SCAN gives Al6GaP3As4 (R3m) (remark: doubtful: it includes the strain energy of another functional's geometry) a ΔE_f of -0.62 eV per atom.
AM05 gives WRu5Si4 (P4/mmm) a ΔE_f of -0.64 eV per atom.
SCAN predicts that Ga3AlN2P2 (Cm) (remark: doubtful: it includes the strain energy of another functional's geometry) has a ΔE_f of -0.47 eV per atom.
SevenNet-l3i5 (machine-learned potential) predicts that HfTi2O6 (C2) has a ΔE_f of -3.15 eV per atom.
Experiment gives Ti3Al (ε) a formation enthalpy of -110 kJ/mol. RPA@r2SCAN gives L12 Ti3Al (Pm-3m) a ΔE_f of -0.24 eV per atom.
PET-OMAD-S (machine-learned potential) predicts that TaHfSi2P2 (P4mm) has a ΔE_f of -0.81 eV per atom.
AM05 gives Mn2Co3RuSn2 (Fmmm) (remark: doubtful: it includes the strain energy of another functional's geometry) a ΔE_f of 0.00 eV per atom.
r2SCAN+SOC predicts that Na3Ir3Se5S (Cm) has a ΔE_f of -0.74 eV per atom.